{"compound": "monoclinic ZrO2", "space_group": "P21/c", "system": "Si on Zr's site next to Y on Zr's site, charge 0, spin 1/2, about C1 symmetry, nucleus: Y with 7 O at 2.14 to 2.39 Å, part of the defect, 4.01 Å from the atom with the most spin", "method": "HSE06", "remark": "a lower, rearranged state exists; the isotropic part lacks core polarization", "⁸⁹Y HFC principal value (smallest in magnitude) [MHz]": 0.11, "intermediate-magnitude principal value of the ⁸⁹Y hyperfine tensor [MHz]": 0.18, "⁸⁹Y principal hyperfine coupling constant (largest in magnitude) [MHz]": 0.24}